Calculated properties

formula & space group & system & method & remark & result \\
\hline
bare monoclinic HfO2(001) & - & surface Hf atom (bonded to 5 O, and to C of the adsorbate; 0.7 Å below the adsorbate-free surface's top heavy atom) beside intact adsorbed InMe3, coverage 0.95 per nm² & PBEsol ΔSCF on r2SCAN+rVV10 geometries & its lab check passed, but had no case like this; the surface is metastable, as it has a lower form; its calibration, in a metal, may not carry over; less sure for a transition metal in a compound & binding energy E$_b$ of the hafnium 4f7/2 level with respect to the vacuum level of the surface without adsorbates (calibrated to one measured line) 21.78 eV \\
4H-silicon carbide & - & Mg$_\text{Si}$-Sc$_\text{Si}$, 4H polytype, charge -1, Cs symmetry, local vibrational mode: the 2nd highest of 3, mostly of atoms other than the defect's Mg, in a phonon gap & RPBE at r2SCAN's lattice & its lab check passed, but had no case like this; the ground state's spin is unsure & harm. freq. 671 1/cm \\
fluorinated bixbyite Y$_2$O$_3$(111) slab with 3.1 bridge-site F atoms per nm² of surface & - & reacted acetylacetone (enol) (split into C5H7O2 (on Y) and H (on O)), surface concentration Γ = 0.52 nm⁻² & r2SCAN on r2SCAN+rVV10 geometries & other products may be lower & adsorbate-induced VL shift vs. the surface before adsorption -0.27 eV \\
wurtzite AlN with Mg on 25% of the cation sites and Hf on 25% of the cation sites, with the dopants filling adjacent basal planes in turn & - & stress-free, Al24Mg12Hf12N48 cell, uniform polarization reversal through the layered hexagonal structure & HSE06 on r2SCAN+rVV10 geometries & - & calculated band gap (at the transition state) 3.53 eV \\
polar Pca2₁ Hf$_{0.5}$Zr$_{0.5}$O$_2$ with cation-site fractions of 6.25% Sr and 6.25% W & - & zero external stress, single Hf$_{14}$Zr$_{14}$Sr$_2$W$_2$O$_{64}$ SQS cell, concerted ferroelectric switching by O migration across the cation layers via Pbcm & r2SCAN+rVV10 & - & average displacement of the anions with respect to the cations 0.717 Å; effective charge per anion over the polarization reversal path -2.02 e \\
slab model of the antipolar orthorhombic Pbca ZrO$_2$ (001) surface (free-standing, 6 cation layers) & - & clean film indexed on a 10.1 × 5.3 × 5.1 Å cell, 1 Ti_Zr per 53 Å² surface supercell, dopants at the slab centre & PBEsol on r2SCAN+rVV10 geometries & not checked against measurements & dopant formation energy with rutile TiO$_2$ as source and monoclinic ZrO$_2$ as sink 0.453 eV per Ti; vacuum-level step change abs(ΔE$_{vac}$(doped) − ΔE$_{vac}$(undoped)) 0.03 eV \\
a single Rh adatom at an A step (with a square microfacet) of Re(0001) & - & - & r2SCAN+rVV10 & - & energy at the lower step edge relative to the terrace -1.240 eV \\
wurtzite GaN & P63mc & interstitial O, charge +1, 1 unpaired electron & PBEsol (partly with r2SCAN force constants) + T-matrix & not checked against measurements; the defect's scattering is probably a little low; a charged defect's resonance can depend on the cell's size; leaves out scattering by the defect's spin or reorientation; from a small supercell, whose images affect the defect strongly & minimum resonant phonon-scattering frequency, sharp or broad, from the phase shifts δ(ω) 3.6 THz \\
SiH3SiHSiH3 adsorbed on Ni-terminated δ-Ni2Si(100) (axes b < a < c) precovered with 13.4 Si per nm² & - & 1.05 nm² cell & rev-vdW-DF2 & the surface itself rearranges & shortest bond from adsorbate Si to surface Si 2.34 Å; maximum Si-H bond length within the adsorbate 1.50 Å; d(Si–Si) in the adsorbate 2.35 Å \\
C(100)-(2×1):F diamond, singly F-terminated dimer atoms & - & etch step H(g) → H (on its neighbour C), with the surface's C-C parted (the first reaction of H• near the C-C back bond of (*C)2(*CF)CF), 1.01 nm^2 surface supercell & HSE06-D3(BJ)//r2SCAN+rVV10 & this method missed its lab check on barriers; a higher saddle may lie on the way; another bond may react more easily; semilocal DFT tends to lower or remove radicals' barriers & E$_a$ from the adsorbed state 1.65 eV; TS energy relative to separated reactants 1.63 eV; barrier height for the reverse reaction 0.88 eV \\
Si vacancy defect near the (111) Si/SiO$_2$ interface & - & 1.5 Å deep on the Si side of interface 2, 4 Si bonds at the site & HSE & one site in one model & net spin moment, q = 0 0.00 μ_B; shortest distance between Si atoms on opposite sides of the vacancy, charge state 0 2.34 Å \\
alpha-alumina & R$\bar{3}$c, no. 167 & Cl$_\text{O}$-Mg$_\text{Al}$, charge +1, spin 1/2, about C1 symmetry, nucleus: Cl with 3 Al at 2.13 to 2.26 Å and 1 Mg at 2.32 Å, part of the defect, 2.75 Å from the atom with the most spin & HSE & this charge is never the stable one; the isotropic part lacks core polarization; in a test radical the isotropic part was over 25% off the all-electron value & isotropic hyperfine parameter A$_{iso}$ of chlorine-35 -0.12 MHz; ³⁵Cl dipolar hyperfine constant T (A∥ = a$_{iso}$ + 2T) 1.74 MHz \\
α-cristobalite SiO2(101) with 4.9 single silanols per nm² & - & reaction O-Al(iBu)2* + H2O → O-Al(iBu)(OH)* + isobutane (co-reactant's ligand exchange; following O-H* + Al(iBu)3 → O-Al(iBu)2* + isobutane; the grafted Al is bonded to one O and one OH of the surface), 1.63 nm² cell & transition-state theory on HSE06-D3(BJ)//r2SCAN+rVV10 & r2SCAN+rVV10 missed its lab check on barriers & common logarithm of the rate coefficient in s⁻¹ for reaction from the adsorbed state at T = 400 °C 7.8 \\
zinc-blende ZnS & - & O$_\text{i}$ center, using elemental reference phases for the atomic chemical potentials & rev-vdW-DF2 with HSE06 band edges & a lower state may be missing; not checked against measurements & formation energy with the Fermi level at midgap 0.20 eV; favored charge state for the Fermi level at the gap center 0.00 e \\
amorphous ternary oxide containing indium and zinc in a mole ratio of 2 to 1 & - & O atom (bonded to 4 In and 1 Zn; to 3 In and 1 Zn without the defect; 2.90 Å from the defect) at an O vacancy with one H 3.8 Å away (charge -1; as H on metal; the missing O was bonded to 3 In and 1 Zn; the metals nearest to the vacant site are Zn at 1.8 Å, In at 1.8 Å, In at 2.2 Å, Zn at 2.9 Å and In at 3.2 Å) & r²SCAN & not checked against measurements; a learned potential made the glass; it may ionize in a larger cell; metals trap two of the electrons, and in HSE06 such forms are almost never as stable as charge +1; without the cell's charged background, about 0.2 eV higher per unit of positive charge; with the core hole its sign may differ & initial-state O 1s core-level binding energy shift relative to the O average in the defect-free film 0.19 eV; O 1s binding energy shift in the initial-state approximation, relative to the same atom without the defect 0.06 eV \\
aqueous cleavage of the Si-N bond of Si(OSiH3)2(NH2)-NHSiH3 (a cluster model of silicon oxynitride) by HO2⁻ (keeping its O-O bond) & - & 3 additional explicit water molecules, 1 M etchant, associative mechanism & B3LYP-D4/C-PCM & this method missed its lab check; probably overstates the barrier, as another protonated group would leave first; ωB97M-V's Si-N barriers are far below those from measured etch rates & ΔG at 25 °C from the lower to the upper of the two points defining the ωB97M-V barrier 36.2 kJ mol⁻¹ \\
Ni(CH2CHCH2)Cp adsorbed on Al-terminated NiAl(100) & - & - & rev-vdW-DF2 & this method missed its lab check on binding energies & Gibbs free energy change on adsorption (harmonic) at 200 °C and 10 Pa -2.36 eV; Gibbs free energy change on adsorption (harmonic) at 300 °C and 10 Pa -2.07 eV; Gibbs free energy change on adsorption (harmonic) at 400 °C and 10 Pa -1.77 eV \\
cleavage of Si-O in Si(CH$_2$NH$_2$)(OH)$_2$-OSiH$_3$(aq) under acid hydrolysis by H$_3$O⁺, cluster model of a low-k dielectric film or silane monolayer & - & 3 additional explicit water molecules, 1 M etchant, associative mechanism & r2SCAN-D4/SMD//B3LYP-D4 & this method missed its lab check; in ωB97M-V/SMD it lies below a neighboring minimum, so is no barrier from that side & free energy of TS1 with respect to the isolated reactants at 25 °C (Si–O formation with 2 H transfers) 7.1 kJ mol⁻¹; ΔG(separated reactants → TS2) for Si–O bond cleavage with transfer of hydrogen at 25 °C 17.0 kJ mol⁻¹ \\
single Cd atom on freestanding 1T-HfS$_2$ monolayer with two S vacancies at nearest sites on opposite faces & - & where the adatom comes to rest & r2SCAN+rVV10 & the spin state depends on the k-mesh & Hirshfeld moment on Cd 0.10 μ_B; total magnetisation 0.0 μ_B \\
near-interface Ge dangling-bond defect backed by one Ge and two Si at SiO$_2$ on relaxed Si$_{0.5}$Ge$_{0.5}$(001) & - & 0.5 Å into the Si0.5Ge0.5 from interface 2, total charge 0, reaction: Ge-H → bare Ge + H on a nearby anion & HSE & one path at one site in one model; this method missed its lab check & activation energy of the forward reaction 1.91 eV; backward barrier 0.04 eV; ΔE$_{rxn}$ 1.86 eV \\
ZnF2(110) with one added ZnF2 unit & - & ligand transfer F* + BCl3 → Cl* + BFCl2, which hands Cl to the added Zn atom (originally bonded to 5 F), 1.65 nm² cell & r2SCAN+rVV10 & - & zero-point correction to the activation barrier from the adsorbed state -0.01 eV; change in zero-point energy from the separated reactants to the transition state 0.02 eV; change in zero-point energy on adsorption, before reaction 0.03 eV \\
amorphous Ru54W36C10 & - & melt-quenched, atoms at rest & PBEsol + Kubo-Greenwood & the same calculation in r2SCAN missed its lab check on glasses; a learned potential made the glass & ρ(T → 0) 123 uOhm cm \\
h-BN & P63/mmc & Mg on B's site next to N on B's site, at the measured lattice, charge +2, spin 1/2, about C1 symmetry, nucleus: N with 3 B at 1.44 to 1.46 Å, 2.41 Å from the atom with the most spin & r2SCAN on HSE06 geometries & - & ¹⁴N quadrupole coupling constant e²qQ/h 0.30 MHz; integrated spin magnetization in the atom's Voronoi volume 0.050 electrons \\
diamond cubic Si & Fd-3m & As on Si's site next to S on Si's site, charge 0, spin 1/2, about Cs symmetry, nucleus: S with 3 Si at 2.28 to 2.31 Å, part of the defect, 2.3 Å from the atom with the most spin & DD-PBE0 on HSE06 geometries & the cell is far too small for this state & ³³S nuclear quadrupole coupling constant 29.4 MHz; integrated spin magnetization in the atom's Voronoi volume 0.029 electrons \\